rhombohedral Y2GeAt2 (R-3m) by r2SCAN+rVV10 → electric field gradient Vzz at At 10.3 ×10²¹ V/m², η of the EFG at At 0.00
orthorhombic Y2Al3Ge (Pmm2) by r²SCAN → electric field gradient Vzz at Ge -2.92 ×10²¹ V/m², η of the EFG at Ge 0.57, magnitude of the Ge quadrupole coupling constant 13.9 MHz, highest ν_NQR(Ge) 2.25 MHz
orthorhombic Ru2ZnSi (Cmcm) by r²SCAN → electric field gradient Vzz at Ru -2.17 ×10²¹ V/m², η of the EFG at Ru 0.44, magnitude of the Ru quadrupole coupling constant 24.1 MHz, highest ν_NQR(Ru) 6.98 MHz, electric field gradient Vzz at Zn -1.12 ×10²¹ V/m², η of the EFG at Zn 0.25
hexagonal Sc5Sn3Se (P6_3/mcm) by r²SCAN → electric field gradient Vzz at Sn 12.3 ×10²¹ V/m², η of the EFG at Sn 0.06, electric field gradient Vzz at Se -5.52 ×10²¹ V/m², η of the EFG at Se 0.00